Calculated properties

* Na2 O1 [Fm-3m], +2.4% (110) biaxial strain: GGA-PBE strain energy 4.599 meV atom⁻¹, average in-plane stress (tensile positive) 2.031 GPa